According to transition-state theory on optB88-vdW//r2SCAN+rVV10, the reaction [O]* + Ru(tmm)(CO)3 → [O]Ru(tmm)(CO)2* + CO (Ru(tmm)(CO)3 = tricarbonyl(trimethylenemethane)ruthenium) at a full inhibitor layer of acetic acid (bound by AcOH → C2H3O* + O* + ½ H2; 3.9 per nm²), less one molecule per cell, on bare Mo(110) (1.54 nm² cell, gas at 10 Pa) (remark: not checked against measurements; with estimated vibrations) has a −kB d ln k_des/d(1/T) of the gaseous product at 250 °C of 1.77 eV and a log10 of the desorption rate constant of the gaseous product in s⁻¹ at 250 °C of -0.7. According to transition-state theory on ωB97M-V//r2SCAN+rVV10, the reaction O-H* + Ru(EtCp)2 → O-Ru(EtCp)* + EtCpH (Ru(EtCp)2 = bis(ethylcyclopentadienyl)ruthenium) at a full inhibitor layer of bis(dimethylamino)dimethylsilane (bound by SiMe2(NMe2)2 + H* → SiC4H12N* + C2H7N; 1.7 per nm²) on amorphous HfO2 film surface with an areal OH density of 6.7/nm² (1.19 nm² supercell, gas pressure 10 Pa) (remark: not checked against measurements; a surface atom is drawn up, over an unknown barrier; one patch of a glass that a learned potential made; the separated products may be too high; with estimated vibrations) has a −kB d ln k_des/d(1/T) of the gaseous product at 250 °C of 0.80 eV and a log10 of the desorption rate constant of the gaseous product in s⁻¹ at 250 °C of 11.0. According to transition-state theory on HSE06-D3(BJ)//r2SCAN+rVV10, the reaction O-H* + SnCl4 → O-SnCl3* + HCl on amorphous SiO2 film surface with an areal OH density of 4.1/nm² (1.45 nm² supercell, gas pressure 10 Pa) (remark: not checked against measurements; one patch of a glass that a learned potential made; the slab has a lower form) has a −kB d ln k_des/d(1/T) of the gaseous product at 250 °C of 0.23 eV and a log10 of the desorption rate constant of the gaseous product in s⁻¹ at 250 °C of 13.0. According to transition-state theory on r2SCAN+rVV10, the reaction NH2* + benzotriazole → C6H4N3* + NH3 on amorphous Si3N4 film surface with NH2 and NH site densities of 4.3 and 4.3 nm⁻², respectively (1.16 nm² supercell, gas pressure 10 Pa) (remark: not checked against measurements; its edge-sharing tetrahedra may be unusually reactive; one patch of a glass that a learned potential made; the slab has a lower form) has a −kB d ln k_des/d(1/T) of the gaseous product at 250 °C of 0.42 eV, a log10 of the prefactor of desorption of the gaseous product in s⁻¹ at 250 °C of 14.8 and a log10 of the desorption rate constant of the gaseous product in s⁻¹ at 250 °C of 10.8. At the transition-state theory on r2SCAN+rVV10 level, the reaction O-H* + MoCl5 → O-MoCl4* + HCl on OH-covered Cu2O(100) (5.6 bridging OH per nm²), a model for native Cu oxide (1.43 nm² supercell, gas pressure 10 Pa) (remark: not checked against measurements) shows a −kB d ln k_des/d(1/T) of the gaseous product at 250 °C of 0.42 eV, a log10 of the prefactor of desorption of the gaseous product in s⁻¹ at 250 °C of 15.6 and a log10 of the desorption rate constant of the gaseous product in s⁻¹ at 250 °C of 11.6. According to transition-state theory on ωB97M-V//r2SCAN+rVV10, the reaction O-H* + Hf(MeCp)2Me(OMe) → O-Hf(MeCp)2(OMe)* + CH4 (Hf(MeCp)2Me(OMe) = methoxo(methyl)bis(methylcyclopentadienyl)hafnium) on amorphous Al2O3 film surface with an areal OH density of 7.2/nm² (2.22 nm² supercell, gas pressure 10 Pa) (remark: not checked against measurements; one patch of a glass that a learned potential made; the slab has a lower form) has a −kB d ln k_des/d(1/T) of the gaseous product at 250 °C of 0.19 eV and a log10 of the desorption rate constant of the gaseous product in s⁻¹ at 250 °C of 11.8. At the transition-state theory on ωB97M-V//r2SCAN+rVV10 level, the reaction O-H* + HfI4 → O-HfI3* + HI on amorphous TiO2 with 4.1 OH per nm² (1.46 nm² cell, gas at 10 Pa) (remark: not checked against measurements; one patch of a glass that a learned potential made) shows a −kB d ln k_des/d(1/T) of the gaseous product at 250 °C of 0.46 eV and a log10 of the desorption rate constant of the gaseous product in s⁻¹ at 250 °C of 10.8. At the transition-state theory on rev-vdW-DF2//r2SCAN+rVV10 level, the reaction [C2H3O2]* + Mo(C6H6)2 → [C2H3O2]Mo(C6H6)* + C6H6 at a full inhibitor layer of acetic acid (bound by AcOH → C2H3O2* + ½ H2; 5.6 per nm²) on bare TiN(100) (1.78 nm² cell, gas at 10 Pa) (remark: not checked against measurements; with estimated vibrations) shows a −kB d ln k_des/d(1/T) of the gaseous product at 250 °C of 0.42 eV and a log10 of the desorption rate constant of the gaseous product in s⁻¹ at 250 °C of 11.8. At the transition-state theory on optB88-vdW//r2SCAN+rVV10 level, the reaction [C4H10O3P]H* + Hf(NMe2)4 → [C4H10O3P]Hf(NMe2)3* + HNMe2 (Hf(NMe2)4 = tetrakis(dimethylamido)hafnium) at a full inhibitor layer of butylphosphonic acid (bound by BuPO3H2 + OH* → PC4H10O3* + H2O; 4.5 per nm²) on m-ZrO2(-111) hydroxylated with 4.5 bridging OH nm⁻² (1.33 nm² supercell, gas pressure 10 Pa) (remark: not checked against measurements; a product has no bond to the surface, and might desorb; other bonds change too; the reference layer relaxed to a lower form; the separated products may be too high; with estimated vibrations) shows a −kB d ln k_des/d(1/T) of the gaseous product at 250 °C of 0.69 eV and a log10 of the desorption rate constant of the gaseous product in s⁻¹ at 250 °C of 10.3. At the transition-state theory on optB88-vdW//r2SCAN+rVV10 level, the reaction C6H18NSi2* + H2O → SiMe3(NHSiMe3) + OH* at a full inhibitor layer of hexamethyldisilazane (bound by SiMe3(NHSiMe3) → Si2C6H18N* + ½ H2; 2.0 per nm²) on clean W(110) (1.48 nm² supercell, gas pressure 10 Pa) (remark: r2SCAN+rVV10 missed its lab check on layers' densities and losses; some of the layer's molecules broke further as it was packed) shows a −kB d ln k_des/d(1/T) of the gaseous product at 250 °C of 1.08 eV and a log10 of the desorption rate constant of the gaseous product in s⁻¹ at 250 °C of 8.3. According to transition-state theory on r2SCAN+rVV10, the reaction Si-H* + HfI4 → Si-I* + HfHI3 on H-passivated Si(100)-2×1 with each dimer atom bonded to one H (1.18 nm² supercell, gas pressure 10 Pa) (remark: not checked against measurements) has a −kB d ln k_des/d(1/T) of the gaseous product at 250 °C of 0.77 eV, a log10 of the prefactor of desorption of the gaseous product in s⁻¹ at 250 °C of 18.2 and a log10 of the desorption rate constant of the gaseous product in s⁻¹ at 250 °C of 10.8. At the transition-state theory on optB88-vdW//r2SCAN+rVV10 level, the reaction [C4H9O3P]H* + RuCp2 → [C4H9O3P]Ru(C5H5)* + CpH (RuCp2 = bis(cyclopentadienyl)ruthenium) at a full inhibitor layer of butylphosphonic acid (bound by BuPO3H2 → PC4H10O3* + ½ H2; 5.4 per nm²), less one molecule per cell, on bare Cu(111) (1.48 nm² cell, gas at 10 Pa) (remark: not checked against measurements; the reference layer relaxed to a lower form; with estimated vibrations) shows a −kB d ln k_des/d(1/T) of the gaseous product at 250 °C of 1.51 eV and a log10 of the desorption rate constant of the gaseous product in s⁻¹ at 250 °C of 1.9. At the transition-state theory on optB88-vdW//r2SCAN+rVV10 level, the reaction O-H* + MoO2Cl2 → O-MoO2Cl* + HCl on 4H-SiC(0001) with each outermost Si atom capped by a single OH (0.98 nm² supercell, gas pressure 10 Pa) (remark: not checked against measurements; on the hexagonally stacked one of this polytype's two terraces) shows a −kB d ln k_des/d(1/T) of the gaseous product at 250 °C of 0.28 eV and a log10 of the desorption rate constant of the gaseous product in s⁻¹ at 250 °C of 11.7. At the transition-state theory on rev-vdW-DF2//r2SCAN+rVV10 level, the reaction OH* + aniline → NHPh* + H2O on GaN(0001) with 3/4 ML OH and 1/4 ML H2O on the top-layer Ga atoms (1.05 nm² supercell, gas pressure 10 Pa) (remark: not checked against measurements; other bonds change too; the polar slab has an unscreened field; the slab has a lower form) shows a −kB d ln k_des/d(1/T) of the gaseous product at 250 °C of 0.60 eV and a log10 of the desorption rate constant of the gaseous product in s⁻¹ at 250 °C of 10.8. According to transition-state theory on r2SCAN+rVV10, the reaction C5H14NSi* + H2 → SiMe3(NMe2) + H* at a full inhibitor layer of (dimethylamino)trimethylsilane (bound by SiMe3(NMe2) → SiC5H14N* + ½ H2; 1.9 per nm²) on bare Ru(0001) (1.57 nm² cell, gas at 10 Pa) (remark: this method missed its lab check on layers' densities and losses) has a −kB d ln k_des/d(1/T) of the gaseous product at 250 °C of 1.15 eV, a log10 of the prefactor of desorption of the gaseous product in s⁻¹ at 250 °C of 18.6 and a log10 of the desorption rate constant of the gaseous product in s⁻¹ at 250 °C of 7.5. At the transition-state theory on rev-vdW-DF2//r2SCAN+rVV10 level, the reaction Ru(tmm)(CO)3 → Ru(tmm)(CO)2* + CO (Ru(tmm)(CO)3 = tricarbonyl(trimethylenemethane)ruthenium) at a full inhibitor layer of acetic acid (bound by AcOH + OH* → C2H3O2* + H2O; 3.4 per nm²) on OH-terminated a-WO3 (4.1 OH/nm²) as a model for tungsten native oxide (1.46 nm² supercell, gas pressure 10 Pa) (remark: not checked against measurements; one patch of a glass that a learned potential made; with estimated vibrations) shows a −kB d ln k_des/d(1/T) of the gaseous product at 250 °C of 0.25 eV and a log10 of the desorption rate constant of the gaseous product in s⁻¹ at 250 °C of 11.6.